Compound  System  Theory  Remark  ΔEB(O 1s, initial state) with respect to the pristine-film O average [eV]  Initial-state O 1s core-level binding energy shift relative to the same atom in the defect-free structure [eV]
amorphous form of InGaZnO4  O atom (bonded to 1 In and 2 Ga; to 1 In and 3 Ga without the defect; 2.02 Å from the defect) at an O vacancy (charge 0; the missing O was bonded to 2 Ga and 1 Zn; nearest metals Ga at 1.3 Å, Zn at 1.9 Å, Ga at 2.5 Å, Ga at 3.1 Å and Zn at 3.4 Å)  r2SCAN  not checked against measurements; a learned potential made the glass; with the core hole its sign may differ  -0.07  0.19